DFT results

Calculations on P at the Ir(111)/TiN(001) coincidence interface (solute coverage 1 atom per 1.02 nm², 16:11 coincidence cell, 4.3° rotation, TiN strained 3.6% and 0.3%) with DFT-r2SCAN (remark: not checked against measurements; an idealized interface, with no sites tried inside the TiN) yield an energy change on moving the solute from a substitutional site in bulk Ir to the most stable segregation site of -1.36 eV.
With DFT-r2SCAN, we obtain for Cu at the coherent Ir(111)/Ru(0001) interface (1 solute per 0.77 nm², 1:1 surface unit cell match, twist angle 0°, Ru strain 0.5% and 0.5%) (remark: not checked against measurements; an idealized interface, with no sites tried inside the Ru) an energy change on moving the solute from a substitutional site in bulk Ir to the most stable segregation site of -0.04 eV.